Computed values

* amorphous SiO$_2$ surface model (OH coverage = 4.1 nm⁻²), band of the O-H stretch of hydrogen-bonded OH bonded to Si (the higher in wavenumber of 2 such; one mode per cell) at the reacting site before the step O-H* + O-MoCl4* → (O)2MoCl3* + HCl (earlier: MoCl5 binds at O-H and loses Cl as HCl), simulation cell of 1.5 nm²: r2SCAN+rVV10 (remark: not checked against measurements; one small patch, and a learned potential made the glass) infrared intensity (per cell, field normal to the surface) 3.5 km/mol